Computed values

Bi4 Eu1 Mg2 Sr1 (space group Cmcm)
functional: HSEsol
remark: doubtful: it includes the strain energy of another functional's geometry
mixing energy relative to EuMgBi2 and SrMgBi2 in the I4/mmm structure: -1.360 meV per atom